HSE06 ΔSCF on r2SCAN+rVV10 geometries run on trimethylsilylated α-cristobalite SiO₂(101) (2.4 OSiMe3/nm², 2.4 OH/nm²), C atom (in a molecule with no bond to the surface; bonded to 3 H and N; one of 4 alike) of intact adsorbed Hf(NEtMe)4, adsorbed at a surface density of 0.61 × 10¹⁴ per cm² (remark: not checked against measurements; one of several forms of this termination) finished: C 1s core-level shift (CLS) vs. C bonded to 3 H and N in gas-phase TEMAH, averaged over 4 such atoms = -0.86 eV